Simulation summary

Within DFT (r2SCAN), Hg3Te7Zn4 in I-4m2, #119 is found to have a density of 6.638 g/cm³, a mean distance to the nearest neighbour of 2.698 Å, a lattice constant a of 4.453 Å, a lattice constant c of 44.32 Å and a mean distance from the Te site to its 4 nearest neighbours of 2.734 Å.